First-principles data

[r²SCAN+rVV10] rhombohedral ZnMgTe₂ [R3m, no. 160], for T = 300 K: cubic force at classical thermal amplitudes (% of harmonic) = 22, 4ph percentage of the scattering rate of heat-carrying modes = 18, percentage contribution of tunneling to thermal conductivity = 1
[r2SCAN] monoclinic AuSiAs [C2, no. 5], for T = 300 K: cubic force at classical thermal amplitudes (% of harmonic) = 15, 4ph percentage of the scattering rate of heat-carrying modes = 9, percentage contribution of tunneling to thermal conductivity = 0.00
[r²SCAN+rVV10] orthorhombic BiZnCa₂Sb [Cmc2₁, no. 36], for T = 300 K: cubic force at classical thermal amplitudes (% of harmonic) = 20, 4ph percentage of the scattering rate of heat-carrying modes = 14, percentage contribution of tunneling to thermal conductivity = 10
[r²SCAN+rVV10] monoclinic PdBr₂ [C2/c, no. 15], for T = 300 K: cubic force at classical thermal amplitudes (% of harmonic) = 20, 4ph percentage of the scattering rate of heat-carrying modes = 21, percentage contribution of tunneling to thermal conductivity = 4
[r2SCAN] InNaGe₂O₆ pyroxene, for T = 300 K: cubic force at classical thermal amplitudes (% of harmonic) = 16, 4ph percentage of the scattering rate of heat-carrying modes = 17, percentage contribution of tunneling to thermal conductivity = 14
[r2SCAN] monoclinic V₃CsO₈ [P2₁/m, no. 11], for T = 600 K: cubic force at classical thermal amplitudes (% of harmonic) = 21, 4ph percentage of the scattering rate of heat-carrying modes = 15, percentage contribution of tunneling to thermal conductivity = 43
[r²SCAN+U] CoGa2O4 [Imma], at 600 K: cubic force at classical thermal amplitudes (% of harmonic) = 22, 4ph percentage of the scattering rate of heat-carrying modes = 7, percentage contribution of tunneling to thermal conductivity = 5
[r2SCAN] famatinite-type Cu₃AsSe₄, for T = 300 K: cubic force at classical thermal amplitudes (% of harmonic) = 25, 4ph percentage of the scattering rate of heat-carrying modes = 14, percentage contribution of tunneling to thermal conductivity = 3
[r²SCAN+rVV10] orthorhombic CuCeCsS₃ [Cmcm, no. 63], for T = 300 K: cubic force at classical thermal amplitudes (% of harmonic) = 20, 4ph percentage of the scattering rate of heat-carrying modes = 14, percentage contribution of tunneling to thermal conductivity = 5
[r2SCAN] monoclinic PtCuBi₂O₆ [P2₁/c, no. 14], for T = 300 K: cubic force at classical thermal amplitudes (% of harmonic) = 15, 4ph percentage of the scattering rate of heat-carrying modes = 4, percentage contribution of tunneling to thermal conductivity = 7
[r²SCAN+rVV10] tetragonal Cd₂GeSiAs₄ [I4̄, no. 82], for T = 300 K: cubic force at classical thermal amplitudes (% of harmonic) = 18, 4ph percentage of the scattering rate of heat-carrying modes = 15, percentage contribution of tunneling to thermal conductivity = 1
[r2SCAN] hexagonal Cu₆GeMoS₈ [P6₃mc, no. 186], for T = 300 K: cubic force at classical thermal amplitudes (% of harmonic) = 20, 4ph percentage of the scattering rate of heat-carrying modes = 12, percentage contribution of tunneling to thermal conductivity = 2
[r²SCAN+rVV10] ZrRuI6 [P31m], at 300 K: cubic force at classical thermal amplitudes (% of harmonic) = 20, 4ph percentage of the scattering rate of heat-carrying modes = 19, percentage contribution of tunneling to thermal conductivity = 3
[r2SCAN] ScTaSi2O8 [I-4m2], at 600 K: cubic force at classical thermal amplitudes (% of harmonic) = 17, 4ph percentage of the scattering rate of heat-carrying modes = 7, percentage contribution of tunneling to thermal conductivity = 9
[r²SCAN+rVV10] monoclinic Mn₂TeS₆ [C2/m, no. 12], for T = 300 K: cubic force at classical thermal amplitudes (% of harmonic) = 16, 4ph percentage of the scattering rate of heat-carrying modes = 7, percentage contribution of tunneling to thermal conductivity = 2
[r2SCAN] tetragonal AlAgSiO₄ [I4̄, no. 82], for T = 300 K: cubic force at classical thermal amplitudes (% of harmonic) = 14, 4ph percentage of the scattering rate of heat-carrying modes = 12, percentage contribution of tunneling to thermal conductivity = 7
[r2SCAN] monoclinic Pt₂BaS₄ [P2₁/m, no. 11], for T = 300 K: cubic force at classical thermal amplitudes (% of harmonic) = 16, 4ph percentage of the scattering rate of heat-carrying modes = 10, percentage contribution of tunneling to thermal conductivity = 4
[r2SCAN] monoclinic ThWO₇Te [P2₁/c, no. 14], for T = 300 K: cubic force at classical thermal amplitudes (% of harmonic) = 13, 4ph percentage of the scattering rate of heat-carrying modes = 9, percentage contribution of tunneling to thermal conductivity = 24
[r2SCAN] monoclinic Zr₂USr₃N₆ [C2/m, no. 12], for T = 300 K: cubic force at classical thermal amplitudes (% of harmonic) = 12, 4ph percentage of the scattering rate of heat-carrying modes = 6, percentage contribution of tunneling to thermal conductivity = 5
[r2SCAN] post-perovskite PtCaO₃, for T = 300 K: cubic force at classical thermal amplitudes (% of harmonic) = 14, 4ph percentage of the scattering rate of heat-carrying modes = 5, percentage contribution of tunneling to thermal conductivity = 1
[r²SCAN+U] triclinic CoMgGe₂O₆ [P1̄, no. 2], for T = 300 K: cubic force at classical thermal amplitudes (% of harmonic) = 15, 4ph percentage of the scattering rate of heat-carrying modes = 4, percentage contribution of tunneling to thermal conductivity = 4
[r²SCAN+rVV10] trigonal CaSr₂Se₃ [P3̄m1, no. 164], for T = 300 K: cubic force at classical thermal amplitudes (% of harmonic) = 18, 4ph percentage of the scattering rate of heat-carrying modes = 13, percentage contribution of tunneling to thermal conductivity = 2
[r2SCAN] tetragonal TiHf₂O₆ [P4₂/mnm, no. 136], for T = 300 K: cubic force at classical thermal amplitudes (% of harmonic) = 14, 4ph percentage of the scattering rate of heat-carrying modes = 12, percentage contribution of tunneling to thermal conductivity = 8
[r2SCAN] orthorhombic HfY₂O₅ [Pnma, no. 62], for T = 300 K: cubic force at classical thermal amplitudes (% of harmonic) = 14, 4ph percentage of the scattering rate of heat-carrying modes = 3, percentage contribution of tunneling to thermal conductivity = 9
[r2SCAN] monoclinic Cu₂Si₂AsP₃ [C2, no. 5], for T = 300 K: cubic force at classical thermal amplitudes (% of harmonic) = 20, 4ph percentage of the scattering rate of heat-carrying modes = 7, percentage contribution of tunneling to thermal conductivity = 1
[r²SCAN+rVV10] orthorhombic Ga₂SrTe₂Se₂ [Cccm, no. 66], for T = 300 K: cubic force at classical thermal amplitudes (% of harmonic) = 19, 4ph percentage of the scattering rate of heat-carrying modes = 9, percentage contribution of tunneling to thermal conductivity = 7
[r2SCAN] orthorhombic Ti₄ZrPb₅O₁₅ [Cmm2, no. 35], for T = 300 K: cubic force at classical thermal amplitudes (% of harmonic) = 15, 4ph percentage of the scattering rate of heat-carrying modes = 15
[r²SCAN+rVV10] tetragonal In₂Te₅ [I4/m, no. 87], for T = 600 K: cubic force at classical thermal amplitudes (% of harmonic) = 28, 4ph percentage of the scattering rate of heat-carrying modes = 19, percentage contribution of tunneling to thermal conductivity = 6
[r2SCAN] cubic V₈C₇ [P4₃32, no. 212], for T = 600 K: cubic force at classical thermal amplitudes (% of harmonic) = 16, 4ph percentage of the scattering rate of heat-carrying modes = 4
[r2SCAN] Mg2C3 [Pnnm], at 600 K: cubic force at classical thermal amplitudes (% of harmonic) = 21, 4ph percentage of the scattering rate of heat-carrying modes = 13, percentage contribution of tunneling to thermal conductivity = 3
[r2SCAN] tetragonal Zn₂CdMgO₄ [I4̄2m, no. 121], for T = 300 K: cubic force at classical thermal amplitudes (% of harmonic) = 22, 4ph percentage of the scattering rate of heat-carrying modes = 9, percentage contribution of tunneling to thermal conductivity = 1
[r2SCAN] Sr2PtSnO6 [P21/c], at 300 K: cubic force at classical thermal amplitudes (% of harmonic) = 16, 4ph percentage of the scattering rate of heat-carrying modes = 10, percentage contribution of tunneling to thermal conductivity = 13